Ho2MgGeO6 (P21/c, #14) | a learned potential, harmonic, on a structure that the potential relaxed and DFT didn't | lowest optical phonon at Γ (negative if imaginary) by a learned potential 90 cm⁻¹ | highest phonon at Γ without the LO shift by a learned potential 708 cm⁻¹ | lowest phonon among the waves that double the cell (negative if imaginary) by a learned potential 73 cm⁻¹ | most imaginary phonon (negative, or 0 if there is none) by a learned potential 0 cm⁻¹ | top of the phonon spectrum by a learned potential 720 cm⁻¹ | mean phonon frequency by a learned potential 368 cm⁻¹